Computed values

optPBE-vdW gives TiVRh (P2/c) (+3% biaxial strain in the (001) plane) a density of states within about 0.4 eV of the Fermi level of 1.124 states/eV per atom.

r²SCAN gives Mo4GaTe4Se4 (F-43m) (-1.5% biaxial strain in the (001) plane) a density of states within about 0.4 eV of the Fermi level of 0.473 states/eV per atom, a spin polarisation near the Fermi level of -25.63 % and a largest spin moment on one atom of 0.225 μB.

MVS gives Sc3YN2 (P63/mmc) (at 6 GPa) a density of states within about 0.4 eV of the Fermi level of 0.663 states/eV per atom.

r²SCAN+D3(BJ) gives TaFeTe2 (P3m1) (spins 120° spiral) a density of states within about 0.4 eV of the Fermi level of 0.374 states/eV per atom and a largest spin moment on one atom of 1.599 μB.

rSCAN predicts that PdAsSe (P213) has a density of states within about 0.4 eV of the Fermi level of 0.428 states/eV per atom.

rVV10 gives InSbSe4 (P2/m) a density of states within about 0.4 eV of the Fermi level of 0.564 states/eV per atom.

GGA-PBEsol predicts that HfTiIr4Zn2 (I-4m2) (+1.6% biaxial strain in the (001) plane) has a density of states within about 0.4 eV of the Fermi level of 0.403 states/eV per atom, an energy relative to the unstrained cell of 1.276 meV/atom and a mean in-plane stress, positive in tension of 0.618 GPa.

r²SCAN gives PtRhNiAl3 (Pmmm) a density of states within about 0.4 eV of the Fermi level of 0.366 states/eV per atom and an energy relative to the I4/mmm order of 3.735 meV/atom.

TASK gives ScMn6Al2Ge4 (P-6m2) (no spin) a density of states within about 0.4 eV of the Fermi level of 1.113 states/eV per atom.

SOGGA gives Na2FeH4 (Fmmm) (spins 120° spiral) a density of states within about 0.4 eV of the Fermi level of 0.618 states/eV per atom and a largest spin moment on one atom of 0.004 μB.

OFR2 predicts that VCu2 (Immm) has a density of states within about 0.4 eV of the Fermi level of 0.836 states/eV per atom.

GGA-PBEsol predicts that In4SnSe8 (R3m) (+3% uniaxial strain along [1-100]) has a density of states within about 0.4 eV of the Fermi level of 0.343 states/eV per atom, an energy relative to the unstrained cell of 2.184 meV/atom and a uniaxial stress, positive in tension of 0.880 GPa.

r²SCAN+SOC gives Sc2HfZr3Zn6 (I4mm) (-1% biaxial strain in the (001) plane) a density of states within about 0.4 eV of the Fermi level of 0.663 states/eV per atom.

N12 gives VO (F-43m) (remark: not the ground state) a density of states within about 0.4 eV of the Fermi level of 0.992 states/eV per atom, a spin polarisation near the Fermi level of 55.46 % and a largest spin moment on one atom of 1.643 μB.

HSE06 predicts that Ru3GaGe2 (P6/mmm) (P6/mmm order with 60% unlike pairs) has a density of states within about 0.4 eV of the Fermi level of 0.578 states/eV per atom.

r²SCAN gives CoCu6Al7 (P2/m) a density of states within about 0.4 eV of the Fermi level of 0.236 states/eV per atom.

r²SCAN+rVV10 predicts that La2Fe2SiGe3 (Cm) has a density of states within about 0.4 eV of the Fermi level of 0.541 states/eV per atom.

r²SCAN+SOC gives HfMo6P4 (P-6m2) a density of states within about 0.4 eV of the Fermi level of 0.626 states/eV per atom.

GGA-PBEsol predicts that Sn5SiGe6 (P3m1) (-3% biaxial strain in the (0001) plane, other dimensions held) has a density of states within about 0.4 eV of the Fermi level of 0.104 states/eV per atom, an energy relative to the unstrained cell of 23.91 meV/atom and a mean in-plane stress, positive in tension of -4.853 GPa.

r²SCAN predicts that Mg3Au2Hg2Sb4 (P-3m1) (remark: doubtful: the average over energy may be far from the value at the Fermi level itself, and can even change the other way) has a density of states within about 0.4 eV of the Fermi level of 0.312 states/eV per atom.

r²SCAN predicts that FeIr4 (C2/m) has a density of states within about 0.4 eV of the Fermi level of 0.755 states/eV per atom and a largest spin moment on one atom of 3.086 μB.

r²SCAN gives Nb4Ni3Ir5 (Pm) a density of states within about 0.4 eV of the Fermi level of 0.975 states/eV per atom.

PBEsol+SOC gives U4Te3O4 (I4/mmm) (remark: doubtful) a density of states within about 0.4 eV of the Fermi level of 1.753 states/eV per atom.

SCAN+rVV10 predicts that Ti7Cr6 (R-3m) has a density of states within about 0.4 eV of the Fermi level of 1.176 states/eV per atom.

r²SCAN predicts that Zr3TaGa2C2 (P-3m1) has a density of states within about 0.4 eV of the Fermi level of 0.317 states/eV per atom.

HSE12s predicts that CaMg5ZnCu (C2) has a density of states within about 0.4 eV of the Fermi level of 0.396 states/eV per atom.

r²SCAN gives Ti2VCN2 (I4mm) (at 8 GPa) a density of states within about 0.4 eV of the Fermi level of 0.459 states/eV per atom.

r²SCAN+rVV10 gives SnIn2Se4 (R-3m) (R-3m order with 40% unlike pairs) a density of states within about 0.4 eV of the Fermi level of 0.108 states/eV per atom.

r²SCAN predicts that UIrSi (Pnma) (+1% biaxial strain in the (001) plane) has a density of states within about 0.4 eV of the Fermi level of 0.992 states/eV per atom, a spin polarisation near the Fermi level of 32.01 % and a largest spin moment on one atom of 1.881 μB.

LDA predicts that Au8Zn2Ga (C2/m) has a density of states within about 0.4 eV of the Fermi level of 0.285 states/eV per atom.

HSE03 gives MgCu5S5Se (P3m1) (+1.5% biaxial strain in the (0001) plane) a density of states within about 0.4 eV of the Fermi level of 0.579 states/eV per atom.

OFR2 predicts that CoNiAs (Pnma) has a density of states within about 0.4 eV of the Fermi level of 0.635 states/eV per atom and an energy relative to the P-62m structure of -58.75 meV/atom.